Computed values

## a-Si3N4 with coverages of 4.3 nm⁻² for F and 4.3 nm⁻² for NH, etch step (*N)2SiF2 + H(g) → (*N)SiF2• + *NH (H• breaking the Si-N back bond, from the N side; once the site has reacted with 1 HF), Si–F = 1.58/1.58 Å and Si–N = 1.72/1.74 Å for one Si of the site before scission of its 1.74 Å bond, 1.16 nm² supercell
r²SCAN+rVV10 results
remark: its edge-sharing tetrahedra may be unusually reactive; one patch of a glass that a learned potential made; one site of one small amorphous model; the surface is metastable, as it has a lower form
new N-H bond length in the product: 1.02 Å